DFT results

formula, space group, method, lowest optical phonon at the zone centre (negative if imaginary) [cm⁻¹]
CaNi₄Ga₃, "R-3m, no. 166", MACE-MPA-0 (machine-learned potential), 71.58
In₂Fe₂SbTe₃, "Imm2, no. 44", PET-OMat-S (machine-learned potential), -47.41
CoNiCu, "P4/nmm, no. 129", EAM (force field), 98.01
FePd₃Cu, "Cmcm, no. 63", DFT-PBEsol, 98.99